Computed values

Formula & Case & Method & Remark & N–N separation in the transition state of the bond undergoing scission [Å] & Rigid-slab imaginary frequency at the first-order saddle point, given as a positive number [cm^-1] & q_Bader(ads) at the TS [e] & Zero-point energy correction to the forward activation energy [eV] \\
\hline
NH2NH(a) → NH2(a) + NH(a) on the iridium (111) surface & - & rev-vdW-DF2 & - & 2.04 & 344 & -0.43 & -0.14 \\
(CH3)2NNH2(a) → N(CH3)2(a) + NH2(a) on the ruthenium (0001) surface & - & rev-vdW-DF2 & - & 1.93 & 341 & -0.11 & -0.11 \\
surface reaction N2H4(ads) → 2 NH2(ads) on Mo(110) with NH preadsorbed at a coverage of 7.1 nm⁻² & supercell area of 1.12 nm² & rev-vdW-DF2 & the layer has a lower arrangement that the search missed; the search may have missed a lower arrangement of the layer & 1.79 & 520 & -0.27 & -0.10 \\
(CH3)2NNH2(a) → N(CH3)2(a) + NH2(a) on the rhodium (111) surface & - & rev-vdW-DF2 & - & 2.12 & 131 & -0.09 & -0.13 \\
NHNH* dissociation to 2 NH* on the Hf/N termination of HfN(100) & - & rev-vdW-DF2 & the program warned about an electronic state & 1.93 & 537 & -1.50 & -0.09 \\